DFT results

We ran hybrid DFT (HSE06) on Pt on Ga's site in wurtzite GaN (P63mc) (charge -1, spin 1, about C3v symmetry, nucleus: Ga with 4 N at 1.90 to 1.96 Å, 3.03 Å from the atom with the most spin, mean of 3 alike) (remark: the isotropic part lacks core polarization) and found that its isotropic hyperfine parameter a(⁶⁹Ga) is 19.4 MHz and its axial hyperfine coupling constant b of ⁶⁹Ga (with A∥ = a + 2b) is 1.85 MHz.